Calculated properties

DFT-PBE predicts that CsYMn2O6 (P-6m2) has a density ρ of 5.365 g/cm3, an average nearest-neighbour interatomic distance of 2.092 angstrom, a unit-cell parameter a of 5.601 angstrom, a c-axis lattice parameter of 4.872 angstrom and an average nearest-neighbor distance at the 12-coordinate Cs site of 2.911 angstrom. DFT-PBEsol predicts that body-centered cubic Ni has a density ρ of 9.311 g/cm3, an average nearest-neighbour interatomic distance of 2.387 angstrom, a unit-cell parameter a of 2.756 angstrom and a min. NN distance for Ni of 2.387 angstrom. Experiment gives Ni (Fm-3m) a density of 8.85 g/cm³ (99.0% Ni, annealed). Experiment gives Ni (bcc, Im-3m) a = 2.82 Å (film, for GaAs(001), epitaxial on GaAs(001), grown at 170 K). DFT-PBEsol predicts that LuFe6Ge3Si3 (P-6m2) (opposite spins on successive (0001) layers) has a density ρ of 8.155 g/cm3 and an average nearest-neighbour interatomic distance of 2.431 angstrom. DFT-PBEsol predicts that LiCNS (P6_3mc) has a density ρ of 1.329 g/cm3, an average nearest-neighbour interatomic distance of 1.478 angstrom, a unit-cell parameter a of 4.166 angstrom, a c-axis lattice parameter of 10.81 angstrom and a mean distance between the Li site and its first-shell neighbors of 1.917 angstrom.